Within PET-OMAD-S (machine-learned potential), BaSn2Te3 in P-1 is found to have a lowest zone-centre optic mode frequency (negative when imaginary) of -28.51 1/cm. La4BiAsPTe in P2/m was studied in r2SCAN, where its lattice parameter a equals 7.729 Å, its cell length b equals 4.459 Å, its unit cell dimension c equals 7.856 Å, its mass density equals 6.476 g/cc, its mean NN distance equals 3.113 Å and its average distance between As and its 6 nearest neighbours equals 3.092 Å. Within PBEsol, Y2FeGa6 in Fm-3m is found to have a net magnetic moment μ of 0.17 μ_B/atom. The (110) surface of Nb3Ir4Zn in P4/mmm (8.1 Å film) was studied in PBEsol, where its calculated band gap equals 0.00 eV. The (11-20) face of Ti2VMoC4 in R3m (6.0 Å film) was studied in HSE06, where its vacuum work function equals 4.01 eV. A two-dimensional (2D) nanosheet of ZrTiSnS6 in R3 (1 layer) was studied in HISS, where its calculated min. direct gap equals 2.267 eV. ordered LaPtSi1.5Ge0.5 in Amm2 was studied in r2SCAN, where its mean density of states in a window of roughly ±0.4 eV centred on EF equals 0.331 states/eV per atom and its ΔH_mix relative to LaPtSi2 (Cmcm) and LaPtGe2 (Cmcm) equals -23.09 meV/atom. A Sn-on-Pt substitution in L1₁-ordered PtCu (25% Sn) was studied in vdW-DF-cx, where its mean density of states in a window of roughly ±0.4 eV centred on EF equals 0.329 states/eV per atom.